DFT results

* amorphous SiO2 of low density, one HF molecule, at one cell's lowest site, centred 2.7 Å from the nearest atom of the undisturbed glass, closest contact H to O 1.76 Å, at rest: r2SCAN+rVV10 (remark: the glass is a bond-switching model) harmonic wavenumber of the guest with the glass held still (highest mode) 3670 cm-1, harmonic wavenumber of the guest with the glass held still (2nd highest mode) 670 cm-1, harmonic wavenumber of the guest with the glass held still (3rd highest mode) 570 cm-1, harmonic wavenumber of the guest with the glass held still (4th highest mode) 170 cm-1, harmonic wavenumber of the guest with the glass held still (5th highest mode) 70 cm-1, harmonic wavenumber of the guest with the glass held still (6th highest mode) 50 cm-1
* (0001) surface of β-Si3N4 with 6.0 OH and 6.0 NH groups per square nanometre, reaction O-H* + Ru(chd)(CO)3 → O-Ru(CO)3(chd·H)* (Ru(chd)(CO)3 = tricarbonyl(1,3-cyclohexadiene)ruthenium), 1.50 nm² periodic slab, gas held at 10 Pa: transition-state theory on rev-vdW-DF2//r2SCAN+rVV10 (remark: this method missed its lab check on sticking probabilities; a lower path may exist; the product can fall back, so it assumes a further step that takes 1 s; the slab has a lower form; with estimated vibrations) log10 of the net rate per site in s⁻¹, ignoring competing reactions (150 °C) -15.4, log10 of the net rate per site in s⁻¹, ignoring competing reactions (250 °C) -15.1, log10 of the net rate per site in s⁻¹, ignoring competing reactions (350 °C) -14.9, log10 of the net rate per site in s⁻¹, ignoring competing reactions (450 °C) -14.8
* 2×1-reconstructed clean Si(001), reaction PH3(g) → PH2* + H* (dissociative adsorption; PH2 goes to the Si atom and H to the C atom) at the two atoms of one dimer (bare Si and bare C), lateral cell area of 2.36 nm²: HSE06-D3(BJ)//r2SCAN+rVV10 (remark: r2SCAN+rVV10 missed its lab check on barriers) transition-state energy (relative to the separated reactants) -0.40 eV, reverse barrier 2.23 eV
* dissociative electron capture by gaseous Fe(O2CH)2 to form the Fe(O2CH)⁻ anion and neutral O2CH: PBE0-D3(BJ)//ωB97X-D3(BJ) (remark: not checked against measurements) thermochemical threshold energy at 0 K 3.80 eV
* gas-phase ion-pair formation e⁻ + iPrNH2 → iPr⁺ + NH2⁻ + e⁻, parent molecule: isopropylamine: PBE0-D3(BJ)//ωB97X-D3(BJ) (remark: not checked against measurements) thermochemical threshold energy at 0 K 10.28 eV
* isolated system of one neutral oxygen atom and one neutral osmium atom, most stable electronic state found: scalar-relativistic r2SCAN highest occupied orbital energy (1.1 Å apart) -5.15 eV, highest occupied orbital energy (1.2 Å apart) -5.42 eV, highest occupied orbital energy (1.3 Å apart) -5.52 eV, highest occupied orbital energy (1.4 Å apart) -5.54 eV, highest occupied orbital energy (1.5 Å apart) -5.57 eV
* surface reaction CH3C(CH)O* + O* ⟶ CH3C(C)O* + OH* on the Co(0001) slab: optB88-vdW//rev-vdW-DF2 (remark: not checked against measurements) reaction energy (each species adsorbed separately) 0.44 eV
* zinc blende gallium arsenide [F-43m, No. 216], bromine substituting for arsenic, q = +2, n_def = 1 × 10²⁰ cm⁻³, no scattering by free carriers: HSE06 (partly with r2SCAN force constants) + T-matrix and Boltzmann transport (remark: the same calculation in r2SCAN missed its lab check on dopants that give free carriers) lattice thermal conductivity at 300 K (with only the defect's mass change) 46.1 W/(m K)
* SiF3N(CH3)2 adsorbed on Si-terminated Mo3Si(110): rev-vdW-DF2 (remark: this method missed its lab check) adsorption energy (negative if bound) -0.59 eV, formation energy (against CH4(g), NH3(g), SiH4(g), HF(g) and H2(g)) -3.16 eV
* a-InGaZnO (In:Ga:Zn = 1:1:2), Zn atom (bonded to 4 O at 1.93 to 2.11 Å) (the lower in coupling of 2 such), defect-free, melt-quenched sample 2: HSE06 on r2SCAN geometries (remark: such values missed their lab check; a learned potential made the glass) quadrupole coupling C_Q of ⁶⁷Zn -25.7 MHz
* amorphous Al2O3 with 7.2 OH per nm², reaction OH* + BuCCH → C6H9* + H2O (BuCCH = 1-hexyne), 1.11 nm² cell, gas at 10 Pa: transition-state theory on rev-vdW-DF2//r2SCAN+rVV10 (remark: this method missed its lab check on sticking probabilities; includes a surface proton's move; one patch of a glass that a learned potential made; the slab has a lower form) log10 of the net rate per site in s⁻¹, ignoring competing reactions (150 °C) -14.6, log10 of the net rate per site in s⁻¹, ignoring competing reactions (250 °C) -11.4, log10 of the net rate per site in s⁻¹, ignoring competing reactions (350 °C) -9.3, log10 of the net rate per site in s⁻¹, ignoring competing reactions (450 °C) -7.7
* gas-phase dissociative electron attachment e⁻ + Al(NEt2)3 → Al(NEt2)2⁻ + NEt2: ωB97M-V//ωB97X-D3(BJ) (remark: not checked against measurements) thermochemical threshold energy at 0 K 2.78 eV
* gas-phase reaction InH3(CO) → InH3 + CO: CCSD(T)//PBE0-D3(BJ) bond dissociation enthalpy at 298 K 22.0 kJ/mol
* BH2OC(CH3)(CHC(CH3)(O)) adsorbed on the Ru(10-11) surface: RPBE//rev-vdW-DF2 (remark: the same calculation in rev-vdW-DF2 missed its lab check; some starts fell apart, so it may be short-lived) adsorption energy (negative if bound) -0.85 eV, formation energy (against BH3(g), H2O(g), CH4(g) and H2(g)) 3.79 eV
* clean Mo(110) surface, MoO2Br2 adsorbed on a full inhibitor layer of bis(dimethylamino)dimethylsilane (bound by SiMe2(NMe2)2 → SiC6H17N2* + ½ H2; 2.0 per nm²), slab cell with a surface area of 1.54 nm²: transition-state theory on optB88-vdW//r2SCAN+rVV10 (remark: not checked against measurements; it binds more strongly between the inhibitors; the adsorbed precursor is ionized, so this holds only at about one per cell; with estimated vibrations) Arrhenius activation energy of molecular desorption (400 °C) 1.34 eV, log10 of the rate constant of molecular desorption in s⁻¹ (250 °C) 4.1, log10 of the rate constant of molecular desorption in s⁻¹ (400 °C) 7.0, log10 of the rate constant of molecular desorption in s⁻¹ (550 °C) 8.8
* amorphous In-Ga-Zn oxide (In:Ga:Zn = 10:1:1), In atom (bonded to 6 O; 2.73 Å from the defect) at interstitial H (charge -1; as H on metal; nearest metals In at 1.8 Å, In at 2.7 Å, In at 2.7 Å, In at 3.1 Å and In at 3.1 Å): LAK on r2SCAN geometries (remark: such values missed their lab check, which had only other elements; a learned potential made the glass; usually not the lowest form at this charge) quadrupole coupling C_Q of ¹¹⁵In 162 MHz